Computed values

Within PET-MAD-S 1.6 (machine-learned potential), Ti4NbAl2C3 (R3m) is found to have a bulk modulus of 157 GPa. Within r²SCAN, Mo3RuSi8 (Cmmm, No. 65) is found to have a theoretical electronic band gap of 0.00 eV. Within GGA-PBEsol, B19 IrMo (001) (9.6 Å film) is found to have a surface energy of 2.83 J m⁻². HfTi2 (11-20) (P-6m2, No. 187) (7.0 Å film) was studied in GGA-PBEsol, where its surface energy equals 2.18 J m⁻². Within r²SCAN, a neutral zinc vacancy (V_Zn) (site 2 of 5) in SSe3TeZn5 (Imm2, No. 44) (30-atom cell) is found to have an average outward movement of the atoms coordinating the defect site of -0.231 Å and a maximum host-atom displacement of 0.605 Å. CoIrSi2 (Pmn21, No. 31) was studied in GGA-PBEsol, where its volume per atom equals 12.7 Å3/atom. Within TPSS, a neutral B interstitial in rock-salt HfC (Fm-3m) (32-atom cell) is found to have a DOS within ~0.4 eV of EF of 0.184 states/eV per atom. Within r²SCAN, Br substituting for S (next to 2 Hf and 1 Sn) in HfSnS4 (Imma) (1 in 16) is found to have a ΔE_sub of -0.46 eV. Within r²SCAN, a slab model of the (001) surface of AlN (aluminium nitride) (about 8 Å thick) is found to have a cell parameter a of 2.852 Å, an average nearest-neighbor distance of 2.006 Å and an out-of-plane distance between the outermost atoms of 6.142 Å. Within DFT-LDA, IrSn2 (111) (Fm-3m, No. 225) (11.0 Å film) (remark: doubtful: it includes the strain energy of another functional's geometry) is found to have a surface energy of 0.98 J m⁻². Al3NiPtTi (010) (Amm2, No. 38) (7.8 Å film) was studied in WC, where its workfunction equals 4.22 eV. Within GGA-PBEsol, GeSi2 (P1) is found to have a cell parameter a of 3.902 Å, a lattice parameter b of 7.798 Å and a c lattice constant of 8.721 Å.